Computed values

compound, symmetry, functional, result
ZrAl3C3 (zirconium aluminum carbide), P6_3/mmc, r2SCAN+rVV10, "spin polarisation of the current, negative for the minority spin 0.0 %; root-mean-square Fermi velocity 7.70 10⁵ m/s; lowest plasma frequency of any direction 1.00 eV; resistivity times mean free path 21.0 10⁻¹⁶ Ω m²; resistivity times mean free path, along the best axis 14.2 10⁻¹⁶ Ω m²; resistivity times mean free path, along the worst axis 372.0 10⁻¹⁶ Ω m²"
Nb5B8Cl2, P-3m1, r2SCAN+rVV10, "spin polarisation of the current, negative for the minority spin 0.0 %; root-mean-square Fermi velocity 5.80 10⁵ m/s; lowest plasma frequency of any direction 1.53 eV; resistivity times mean free path 11.9 10⁻¹⁶ Ω m²; resistivity times mean free path, along the best axis 8.3 10⁻¹⁶ Ω m²; resistivity times mean free path, along the worst axis 82.7 10⁻¹⁶ Ω m²"
ScIrGe (scandium iridium germanide), Pnma, r²SCAN, "spin polarisation of the current, negative for the minority spin 0.0 %; lowest plasma frequency of any direction 1.45 eV; highest plasma frequency of any direction 2.06 eV; resistivity times mean free path 46.5 10⁻¹⁶ Ω m²; resistivity times mean free path, along the best axis 40.1 10⁻¹⁶ Ω m²; resistivity times mean free path, along the worst axis 62.8 10⁻¹⁶ Ω m²"
Hf2SeBr5, Cm, r²SCAN, "spin polarisation of the current, negative for the minority spin 0.0 %; lowest plasma frequency of any direction 0.04 eV; highest plasma frequency in r2SCAN 3.40 eV; resistivity times mean free path 61.2 10⁻¹⁶ Ω m²; resistivity times mean free path, along the best axis 20.4 10⁻¹⁶ Ω m²; root-mean-square Fermi velocity 4.69 10⁵ m/s"
Zr2SnB (zirconium tin boride), P6_3/mmc, r2SCAN+rVV10, "spin polarisation of the current, negative for the minority spin 0.0 %; root-mean-square Fermi velocity 6.61 10⁵ m/s; lowest plasma frequency of any direction 1.91 eV; resistivity times mean free path 21.4 10⁻¹⁶ Ω m²; resistivity times mean free path, along the best axis 15.6 10⁻¹⁶ Ω m²; resistivity times mean free path, along the worst axis 81.6 10⁻¹⁶ Ω m²"
intermetallic MgIrGa2, P4_2/mnm, GGA-PBE, "spin polarisation of the current, negative for the minority spin 0.0 %"
ScRuP (scandium ruthenium phosphide), Pnma, r²SCAN, "spin polarisation of the current, negative for the minority spin 0.0 %; lowest plasma frequency of any direction 2.04 eV; highest plasma frequency of any direction 2.58 eV; resistivity times mean free path 28.6 10⁻¹⁶ Ω m²; resistivity times mean free path, along the best axis 23.1 10⁻¹⁶ Ω m²; resistivity times mean free path, along the worst axis 37.1 10⁻¹⁶ Ω m²"
intermetallic Mn2FeNi, P4/mmm, r²SCAN, "spin polarisation of the current, negative for the minority spin -41 %; lowest plasma frequency of any direction 3.22 eV; highest plasma frequency of any direction 3.72 eV; resistivity times mean free path 15.6 10⁻¹⁶ Ω m²; resistivity times mean free path, along the best axis 14.5 10⁻¹⁶ Ω m²; resistivity times mean free path, along the worst axis 18.1 10⁻¹⁶ Ω m²"
LaCu2Si2 (lanthanum copper silicide), I4/mmm, r²SCAN, "spin polarisation of the current, negative for the minority spin 0.0 %"
Nb2CSb2, P-3m1, r2SCAN+rVV10, "spin polarisation of the current, negative for the minority spin 0.0 %; root-mean-square Fermi velocity 6.69 10⁵ m/s; lowest plasma frequency of any direction 1.42 eV; resistivity times mean free path 14.8 10⁻¹⁶ Ω m²; resistivity times mean free path, along the best axis 10.2 10⁻¹⁶ Ω m²; resistivity times mean free path, along the worst axis 144.8 10⁻¹⁶ Ω m²"
C15 TaV2, Fd-3m, r²SCAN, "spin polarisation of the current, negative for the minority spin 0.0 %; lowest plasma frequency of any direction 3.29 eV; highest plasma frequency of any direction 3.29 eV; resistivity times mean free path 9.5 10⁻¹⁶ Ω m²; resistivity times mean free path, along the best axis 9.5 10⁻¹⁶ Ω m²; resistivity times mean free path, along the worst axis 9.5 10⁻¹⁶ Ω m²"
intermetallic CaPd5, P6/mmm, r2SCAN+rVV10, "spin polarisation of the current, negative for the minority spin 0.0 %; root-mean-square Fermi velocity 4.44 10⁵ m/s; lowest plasma frequency of any direction 4.56 eV; resistivity times mean free path 9.6 10⁻¹⁶ Ω m²; resistivity times mean free path, along the best axis 6.7 10⁻¹⁶ Ω m²; resistivity times mean free path, along the worst axis 12.2 10⁻¹⁶ Ω m²"